First-principles data

Within PBEsol, an isolated Ge solute atom in tetragonal Ti8N5 [P-4m2, no. 115] is found to have an E_sol(Ge) of 2.33 eV, a solution enthalpy ΔH_sol of Ge at the solid solubility limit of 3.95 eV and a V(cell with one Ge solute) − V(pristine cell) of 17.8 Å³.
Within HSE06, SiS [Cmc21] is found to have a calculated Eg (direct) of 1.13 eV.